- tetragonal Hf4Pd (I4/mmm), (110) surface plane, 9.0 Å film: BLYP average DOS within approximately ±0.2 eV of the Fermi level 1.086 states/eV per atom
- tetragonal Ti4Mo2CoNi (I4/mmm): rev-vdW-DF2 average DOS within approximately ±0.4 eV of the Fermi level 0.937 states/eV per atom, alloy formation enthalpy from the P4/mmm parent compounds Ti2MoNi and Ti2MoCo 1.852 meV atom⁻¹
- tetragonal K4Sr3CdBi4 (I-42m): PBEsol volume 41.5 Å³ per atom
- TaV4Ga3 (Immm), (010) surface, 10.3 Å film: HSE06 average DOS within approximately ±0.2 eV of the Fermi level 0.581 states/eV per atom
- rhombohedral SrNi2As2O8 (R-3), neutral O vacancy (4-fold site), 52-atom cell, from the pure elements: r²SCAN energy of formation 2.06 eV
- tetragonal RbMgAgTe2 (I-4m2), (100) surface plane, 11.2 Å film: HSE06 ionization energy 4.31 eV
- monoclinic Y4Al2O9, neutral Al vacancy (site 2 of 2), 60-atom cell, from the pure elements: SevenNet-0 (machine-learned potential) energy of formation 11.36 eV
- Sc2ZrGa2, thin film exposing the (101) face, about 12 Å thick (on the ordered crystal's own axes): HSE06 work function φ 3.47 eV